DFT results

Compound; Space group; Functional; Remark; Result
Ca₂IrPtSn₄; Amm2, #38; DFT (r2SCAN); -; energy of formation -0.70 eV per atom
Na₆PoO₅; I4mm, #107; DFT (r2SCAN); -; calculated band gap 2.48 eV
BaLaAlSe₄; P2₁/m, #11; r²SCAN+rVV10; -; "energy above hull 8 meV/atom; cohesive energy 4.94 eV/atom; density 5.10 g/cm³"
LaAu₂As₂; I4/mmm, #139; DFT (r2SCAN); -; "colour CIELAB (L*) 78; colour CIELAB (a*) -1; colour CIELAB (b*) 3; colour CIELAB (C*) 3"
Ca₃Au₂In; P4/mmm, #123; DFT (r2SCAN); -; "mean Bader basin volume (Ca) 14.3 Å³; mean Bader basin volume (Au) 34.1 Å³; mean Bader basin volume (In) 39.1 Å³"
CdGa₂Br₂Cl₂; C2/m, #12; hybrid DFT (HSE06); -; calculated band gap 3.29 eV
Ni21Ga2B6; Fm-3m; DFT (r2SCAN); metallic, and in good metals electrons carry most of the heat; "bulk over shear modulus 2.63; longitudinal sound speed 6.51 km/s; transverse sound speed 3.27 km/s; mean sound speed 3.67 km/s; Debye temperature 513 K; minimum lattice thermal conductivity 1.6 W/(m K)"
VAlGe; Fdd2; DFT (r2SCAN); -; volume 14.5 Å³ per atom
FrYTe₂; R3̄m, #166; r²SCAN+rVV10; -; "shear modulus 18.1 GPa; Young's modulus 45.4 GPa; Poisson ratio 0.26; density 5.92 g/cm³; hydrostatic bulk modulus 30.8 GPa; universal anisotropy index 1.1"
K₄AsH; C2/c, #15; r²SCAN+rVV10; -; "energy above hull 65 meV/atom; cohesive energy 1.87 eV/atom; density 1.78 g/cm³"
Fe₂GaSi; P4/mmm, #123; DFT (r2SCAN); -; volume 10.9 Å³ per atom
CsUH₂Cl₈; P1̄, #2; r²SCAN+rVV10; -; "sizes of spin moments (with spin-orbit coupling, U) 1.00 μB; net spin moment (with spin-orbit coupling) 0.93 μB per formula unit"
C₁₃H₁₃BrO₄S; P1̄, #2; hybrid DFT (HSE06); -; calculated band gap 4.39 eV
Sr3Ga2HfO8; P-3m1; DFT (r2SCAN); -; distance to the next valence band 0.00 eV
Cr₆AlSn; R3̄, #148; DFT (r2SCAN); -; calculated band gap with spin-orbit coupling 0.00 eV
Rb₄HgBr₆; R3̄c, #167; r²SCAN+rVV10; -; "energy above hull 0.0 meV/atom; cohesive energy 2.79 eV/atom; density 4.33 g/cm³; formation energy with spin-orbit coupling -1.612 eV/atom"
BaZn₂GaSn; I4mm, #107; DFT (r2SCAN); -; energy of formation -0.43 eV per atom
TiRh₄Al₃; P4/mmm, #123; DFT (r2SCAN); -; "interband ε2 (3 eV) 15; interband ε2 (5 eV) 9.1"
SrNiAgGe; P4/nmm, #129; DFT (r2SCAN); -; "electrons per atom (filled shells, Ge 4p) 3.5; band centre from the Fermi level (filled shells, Ge 4p) -2.94 eV"
HgNbBr₆; C2/m, #12; r²SCAN+rVV10; -; net moment 0.00 μB per atom
Ag₃Au₄Ga₂; C2/m, #12; DFT (r2SCAN); -; "mean Bader charge (Ag) 0.18 e; mean Bader charge (Au) -0.46 e; mean Bader charge (Ga) 0.65 e"
Cu₂PtGa; P4/mmm, #123; DFT (r2SCAN); -; "mean Bader charge (Cu) 0.15 e; mean Bader charge (Pt) -0.91 e; mean Bader charge (Ga) 0.61 e"
CaPtCu; Imma; DFT (r2SCAN); -; "shear modulus 48.1 GPa; Young's modulus 126 GPa; Poisson ratio 0.31; density 9.47 g/cm³; hydrostatic bulk modulus 112 GPa; universal anisotropy index 0.37"
ZnNiO₂; R3̄m, #166; hybrid DFT (HSE06); -; calculated least direct gap 3.37 eV
BaVF₅; C2/c, #15; r²SCAN+U; -; energy of formation -3.62 eV per atom
Sr₁₆Cu₈O₁₆(BO₃)(CO₃)₇; P1, #1; DFT (r2SCAN); -; states at the Fermi level 0.058 per eV per atom
Na₃U₂PuN₆; C2/m, #12; hybrid DFT (HSE06); -; calculated least direct gap 2.04 eV
Y₅Al₂As; I4/mcm, #140; DFT (r2SCAN); -; "nearest neighbours (Y–Al) 3.00 Å; nearest neighbours (Y–As) 3.13 Å"
La₃Rh₂Cu₂Ge₂Si₂; Immm, #71; DFT (r2SCAN); -; "mean Bader charge (La) 1.52 e; mean Bader charge (Rh) -0.94 e; mean Bader charge (Cu) -0.52 e; mean Bader charge (Ge) -0.95 e; mean Bader charge (Si) 0.14 e"
K₂MnCr₂Te₆; C2/m, #12; hybrid DFT (HSE06); -; calculated gap of one spin 1.92 eV
Y₃Ni₄B₄C₃; I4/mmm, #139; DFT (r2SCAN); -; "permittivity at 633 nm (ε1) 2.7; permittivity at 633 nm (ε2) 22"
Tl₂AuAsSe₄; C2, #5; r²SCAN+rVV10; -; energy of formation -0.20 eV per atom